crystal; space group; case; method; remark; result
amorphous Hf2Si2O5N2; -; reaction Hf-N + H2 → Hf-H + H-N of one molecule with one Hf-N bond, at one 2.01 Å bond picked for a low transition state, with the attacked Hf bonded to 3 O and 2 N, and the leaving N to 4 Hf at angles of 96°, 103° and 151° to the bond; rev-vdW-DF2 on r2SCAN+rVV10 geometries; "barely checked against measurements; a learned potential made the glass; probably about 0.2 eV too low, to judge by coupled cluster on molecules; the search is unsure in glasses with a metal; the attacked bond doesn't fully break"; "transition state energy ETS (referenced to the free gas and pristine glass) 0.57 eV; Ea (from the molecule's lowest state next to the bond) 0.43 eV"
amorphous Al2O3 with 7.2 OH per nm²; -; "surface O atom (bonded to H and 2 Al; donating an H bond to O; 3.4 Å below the adsorbate-free surface's top heavy atom) beside intact adsorbed Hf(MeCp)2Me(OMe), coverage 0.45 per nm²"; r2SCAN ΔSCF on r2SCAN+rVV10 geometries; "its lab check passed, but had no case like this; one small patch, and a learned potential made the glass; the surface is metastable, as it has a lower form; a bond of the surface opens"; "O 1s core-level binding energy (CLBE, from the surface's pre-adsorption vacuum level, aligned to one measured peak) 536.81 eV; O 1s binding energy shift relative to the substrate peak 0.78 eV; initial-state contribution to the O 1s core-level shift relative to the substrate peak 0.38 eV; final-state component of the O 1s CLS (referenced to the substrate line) 0.40 eV"
gas-phase dissociative electron attachment e⁻ + ZrH(vinyl)3 → ZrH(vinyl)2 + C2H3⁻; -; -; B2GP-PLYP-D3(BJ)//ωB97X-D3(BJ); not checked against measurements; reaction threshold energy from thermochemistry at 0 K 2.92 eV
clean Mo(110); -; band of the torsion of CH3 bonded to C (one mode per cell) at the reacting site after the step Ru(dmbd)(CO)3 → Ru(dmbd)(CO)2* + CO* (dmbd = 2,3-dimethylbutadiene), A_cell = 1.1 nm²; rev-vdW-DF2; "not checked against measurements; the product may have lower forms"; IIR per cell (E ⊥ surface) 0.0 km/mol
wurtzite GaN; P63mc; Ca on Ga's site next to interstitial H, charge +1, spin 1/2, about C1 symmetry, nucleus: Ga with 4 N at 1.92 to 1.96 Å, 1.96 Å from the atom with the most spin; PBEsol on HSE06 geometries; -; "nuclear quadrupole coupling constant (NQCC) of gallium-69 11.8 MHz; Voronoi spin population of the atom -0.001 electrons"
cubic HfN; No. 225; vacancy-assisted yttrium migration, Hf-site species + V_Hf pair, chemical-potential range cut off by elemental precipitation or spontaneous vacancies, stability against other compounds not imposed; RPBE on r2SCAN geometries; "the same calculation in r2SCAN missed its lab check; diffusion in real samples may be far faster"; "Q with thermal equilibrium vacancies (Hf-rich limit) 5.09 eV; Q with thermal equilibrium vacancies (N-rich limit) 4.32 eV"
clean monoclinic ZrO2(-111); -; reaction Zr(NMe2)4 → Zr(NMe2)3* + NMe2* (dissociative adsorption), lateral cell size 1.33 nm²; HSE06-D3(BJ)//r2SCAN+rVV10; -; "calculated gap between the highest occupied and lowest unoccupied levels of the unreacted thin slab (surface states included) 5.25 eV; vacuum-aligned highest occupied eigenvalue of the initial slab -7.57 eV; vacuum-referenced LUMO level of the slab prior to the reaction -2.32 eV"
gaseous CoH(chd); -; name: (1,3-cyclohexadiene)hydridocobalt; G0W0@ωB97X-D3(BJ)//ωB97X-D3(BJ); not checked against measurements; "binding energy of occupied level 13 counted down from the HOMO, degenerate levels counted once 12.2 eV; binding energy of occupied level 14 counted down from the HOMO, degenerate levels counted once 12.3 eV; binding energy of occupied level 15 counted down from the HOMO, degenerate levels counted once 12.6 eV; binding energy of occupied level 16 counted down from the HOMO, degenerate levels counted once 12.6 eV; binding energy of occupied level 17 counted down from the HOMO, degenerate levels counted once 13.2 eV; binding energy of occupied level 18 counted down from the HOMO, degenerate levels counted once 13.3 eV"